DFT results

We ran r2SCAN-D4//ωB97X-D3(BJ) on the gas-phase dissociation ZnMe → Zn + CH3 (remark: not checked against measurements) and found that its bond dissociation energy at 0 K is 0.70 eV.

When the reaction O-H* + SiMe2(tBu)(NMe2) → O-SiMe2(tBu)* + HNMe2 (SiMe2(tBu)(NMe2) = (tert-butyl)(dimethylamino)dimethylsilane) on amorphous Al₂O₃ with 7.2 OH per 100 Å² of surface (surface cell area 1.11 nm², p = 10 Pa) is calculated with transition-state theory on optB88-vdW//r2SCAN+rVV10 (remark: not checked against measurements; one patch of a glass that a learned potential made; the slab has a lower form), the common logarithm of k_des in s⁻¹ for the volatile product at 250 °C is 12.5.

We ran r2SCAN on the 90° Shockley partial in BP in F-43m (Burgers vector 1/6⟨112⟩, line along ⟨110⟩, glide plane (111), core structure: glide set, with the double-period reconstruction, dipole array with cores 16 Å apart) (remark: not checked against measurements) and found that its most acute bond angle at the boron core is 92 degrees, its maximum bond angle at the B core is 135 degrees, its minimum Voronoi atomic volume deviation from the bulk value in the B dislocation core is -7.7 % and its maximum change in atomic Voronoi volume relative to bulk at the B core is 8.8 %.

When a carbon antisite on the silicon site (C_Si) in 3C-silicon carbide (3C polytype, 0 charge state, T_d symmetry) is calculated with HSE06 at r2SCAN's lattice, the average C–C bond length over 4 bonds to the defect C is 1.670 angstrom.

When an ordered monolayer of the amine C18H39N (R-NH2 → RNH2*, R = octadecyl) on clean Cu(100) single-crystal surface (areal density 3.94 nm⁻², 1-molecule supercell) is calculated with optB88-vdW on rev-vdW-DF2 geometries (remark: not checked against measurements), the per-molecule reaction energy ΔE_r (from the uncoated surface and gaseous reactant, ΔE_r < 0 favorable) is -2.83 eV.

We ran rev-vdW-DF2//r2SCAN+rVV10 on the reaction O-H* + AlHMe2 → O-AlMe2* + H2 (first ligand exchange) on α-cristobalite SiO₂(101) surface with 4.9 single silanol groups/nm² (1.63 nm² supercell) (remark: r2SCAN+rVV10 missed its lab check on barriers) and found that its E_act (adsorbed reactants → TS) is 0.59 eV, its ΔE_TS (vs. separated reactants) is -0.60 eV and its reverse barrier from the adsorbed products is 1.48 eV.

We ran r2SCAN with spin–orbit coupling + Boltzmann transport with a constant relaxation time on ScAg2In in Fm-3m (r2SCAN structure) (remark: the same calculation in r2SCAN missed its lab check on Hall coefficients for a constant mean free path; the mean Hall coefficient's sign depends on the scattering that is assumed) and found that its ordinary low-field Hall coefficient R_H at 295 K (negative for electrons) is -0.461 ×10⁻¹⁰ m³/C.

When the gas-phase reaction [ZnMeBr]2 → 2 ZnMeBr is calculated with ωB97M-V//PBE0-D3(BJ) (remark: not checked against measurements), the ΔH_diss at 298 K is 58.8 kJ/mol, the reaction free energy at 298 K and 1 bar is 25 kJ/mol, the reaction free energy at 500 K and 1 bar is -2 kJ/mol and the reaction free energy at 700 K and 1 bar is -29 kJ/mol.

We ran r2SCAN on a near-interface interstitial H atom in the pseudomorphic Al₀.₂₅Ga₀.₇₅N-on-GaN(0001) stack (2.5 Å into the Al0.25Ga0.75N from interface 1, the Ga face, (0001), of GaN against Al0.25Ga0.75N, bonded to 1 N at charge +1, bonded to 3 Ga at charge -1) (remark: one site in one model; a metastable level in HSE06; the same calculation in HSE06 missed its lab check) and found that its E(0/-1) − E_V, with E_V of GaN is 1.38 eV.

When polar orthorhombic (Pca21) HfO2 with Sc on 12.5% of the cation sites and compensating vacancies on 3.12% of the O sites (stress-free, one quasi-random Hf28Sc4O62 cell) is calculated with HSE06 (remark: not checked against measurements), the a-axis lattice constant is 5.219 angstrom, the unit-cell edge b is 5.044 angstrom and the c lattice parameter is 5.071 angstrom.

When a slab model of the monoclinic HfO₂ (010) surface (P21/c, free-standing, 6 cation layers) (O → NH substitution, 2 per 26 Å² on each side) is calculated with PBEsol on r2SCAN+rVV10 geometries (remark: not checked against measurements), the surface formation energy (mean of both faces, relative to the crystal and free NH3 and H2O at 0 K) is 2.62 J m-2, the relative energy ΔE with the bulk m-phase (P21/c) and isolated NH₃ and H₂O at 0 K as reference states is 717.8 meV per cation and the E_sub per O replaced by NH (referenced to the clean slab, NH₃ consumed, H₂O formed, negative if favored) is 0.938 eV.

We ran HSE06 on r2SCAN geometries on an O atom (bonded to 2 In and 1 Zn at 1.93 to 2.07 Å) in amorphous indium gallium zinc oxide with an atomic ratio of In:Ga:Zn = 4:2:3 (undefected host, quenched structure no. 5) (remark: such values missed their lab check; a learned potential made the glass; the sign means little, as η is near 1) and found that its ¹⁷O C_Q is 3.74 MHz.